Computed values

According to GGA-PBE, a (11-20) slab of ilmenite-type MgSiO3 (4.8 Å thick film) has a γ_surf of 1.18 J/m^2. At the r²SCAN level, a (111) slab of Cr-Au compound CrAu3 (Pm-3m) (9.3 Å thick film) (remark: doubtful: it includes the strain energy of another functional's geometry) shows a γ_surf of 0.96 J/m^2.